Simulation summary

Crystal	Space group	System	Functional	Remark	Result
AuAgO2	Cmcm	-	optB86b-vdW	doubtful: it includes the strain energy of another functional's geometry	enthalpy of formation -0.1 eV per atom
C2H12B2N2	P21/c	at 4 GPa	HSE06+D3	-	maximum first-shell H–neighbour separation r_max 1.219 angstrom; (V − V0)/V0 -15.03 %
Hg2Cd3Se5	R3m	-	SCAN+rVV10	doubtful: it includes the strain energy of another functional's geometry	enthalpy of formation -0.5 eV per atom
In2Se5	Cc	-2% [100] uniaxial strain	HLE16	-	effective mass of electrons 0.64 m_e
Al4In2PSb5	Cm	-	PBEsol+D3	-	mh* (harmonic average over directions) 0.136 m_e
CuLiK4AsP	Cm	-	AK13	doubtful	mh* (harmonic average over directions) 6.655 m_e
WUB4	Cmmm	under biaxial strain of +3% in the (001) plane	r²SCAN	doubtful	atomic volume 11 Å3/atom
MnPb4Se2Te3	I4mm	under biaxial strain of -1.2% in the (001) plane	r²SCAN	not the ground state	total magnetic moment per atom 0.5 μ_B/atom
CrS2 (chromium disulfide)	R3m	-	r2SCAN+rVV10	-	a-axis lattice constant 3.038 angstrom; unit-cell parameter c 18.25 angstrom; theoretical density 3.966 g/cc; average nearest-neighbor distance 2.280 angstrom
C13H10N4S5	C2	-	HSE06+D3(BJ)	-	calculated lowest direct bandgap 1.235 eV
Ag2SrS2	C2/c	-	HSE06	-	d_avg (S site to first-shell neighbours) 2.563 angstrom
Ta2ReS4Se2	P3m1	-	PBEsol	-	DOS near EF (about ±0.2 eV) 0.745 states/eV per atom; spin polarization ratio near the Fermi energy 10.77 %; max. atomic spin moment ms 0.376 μB